Task: estimate the r²SCAN result for Cu3CrTe3S (R3m).
Answer: tellurium 5p occupation number per atom 4.5, occupied Te 5p band center relative to the Fermi level -2.96 eV, sulfur 3p occupation number per atom 4.7 and occupied S 3p band center relative to the Fermi level -4.05 eV

Q: What does r2SCAN+rVV10 give for Cs2KHTe (P4/mmm)?
A: The CBM effective mass is 0.46 m₀.